When IrV2Ti(1 1 0) surface (F-43m, No. 216) (8.5 Å slab) is calculated with HSE06, the work function is 4.68 eV.